| compound | space group | case | theory | result |
|---|---|---|---|---|
| TlBiSeTe(11-20) surface | R3m | film thickness 4.4 Å | DFT (PBEsol) | mean distance to the nearest neighbour 2.823 Å; distance between the film's outermost nuclei 2.364 Å; shortest distance between two atoms 2.666 Å |
| LiAg3Br4 | C2/m | (010) surface, 6.1 Å film | DFT (PBE) | mean distance to the nearest neighbour 2.648 Å; distance between the film's outermost nuclei 4.141 Å; shortest distance between two atoms 2.447 Å |
| MnFe2Co(110) surface | P4mm | film thickness 4.0 Å | DFT (PBE) | mean distance to the nearest neighbour 2.400 Å; distance between the film's outermost nuclei 2.899 Å; shortest distance between two atoms 2.353 Å |
| ordered Cd0.5Hg0.5Te(11-20) surface | P3m1 | film thickness 6.9 Å | DFT (PBEsol) | mean distance to the nearest neighbour 2.762 Å; distance between the film's outermost nuclei 4.960 Å; shortest distance between two atoms 2.742 Å |
| zirconium diphosphide(010) surface | Pnma | film thickness 3.5 Å | DFT (PBE) | mean distance to the nearest neighbour 2.353 Å; distance between the film's outermost nuclei 2.177 Å; shortest distance between two atoms 2.238 Å |
| NbHfSe2Te2 | P2/m | isolated sheet, 2-layer | rev-vdW-DF2 | mean distance to the nearest neighbour 2.698 Å; height between the outermost atoms 10.38 Å; mean spacing of the layers 6.577 Å |
| monoclinic hafnium(IV) oxide(001) surface | P2_1/c | film thickness 10.3 Å | DFT (PBEsol) | mean distance to the nearest neighbour 2.012 Å; distance between the film's outermost nuclei 9.927 Å; shortest distance between two atoms 1.952 Å |
| Ta2Nb2Mo2C3 | C2/m | (001) surface, 7.0 Å film | DFT (PBEsol) | mean distance to the nearest neighbour 2.127 Å; distance between the film's outermost nuclei 4.894 Å; shortest distance between two atoms 2.111 Å |
| L10 AuAg(110) surface | P4/mmm | film thickness 10.3 Å | DFT (PBE) | mean distance to the nearest neighbour 2.903 Å; distance between the film's outermost nuclei 8.307 Å |
| Li2AuAlAs2(11-20) surface | R3m | film thickness 4.3 Å | DFT (PBEsol) | mean distance to the nearest neighbour 2.503 Å; distance between the film's outermost nuclei 3.455 Å; shortest distance between two atoms 2.442 Å |
| orthorhombic nickel monogermanide(001) surface | Pnma | film thickness 8.8 Å | DFT (PBE) | mean distance to the nearest neighbour 2.364 Å; distance between the film's outermost nuclei 7.661 Å; shortest distance between two atoms 2.351 Å |
| InBNAs | R3m | (11-20) surface, 3.5 Å film | DFT (PBEsol) | mean distance to the nearest neighbour 1.730 Å; distance between the film's outermost nuclei 2.224 Å; shortest distance between two atoms 1.394 Å |
| Au3CuIn2 | - | (110) slab, around 8 angstroms thick, outermost indium swapped out for gallium | DFT (PBEsol) | mean distance to the nearest neighbour 2.711 Å; height between the outermost atoms 5.009 Å; distance from a replaced site to the nearest atom of the rest of the film 2.659 Å |
| L10 NiFe | P4/mmm | (110) surface, 8.9 Å film | DFT (PBE) | mean distance to the nearest neighbour 2.482 Å; distance between the film's outermost nuclei 7.086 Å; shortest distance between two atoms 2.466 Å |
| hexagonal close-packed elemental rhodium(0001) surface | - | film thickness 6.5 Å | DFT (PBEsol) | mean distance to the nearest neighbour 2.652 Å; distance between the film's outermost nuclei 4.294 Å; shortest distance between two atoms 2.652 Å |
| Ni2AlAs(010) surface | Pmn2_1 | film thickness 10.8 Å | DFT (PBE) | mean distance to the nearest neighbour 2.363 Å; distance between the film's outermost nuclei 9.840 Å; shortest distance between two atoms 2.311 Å |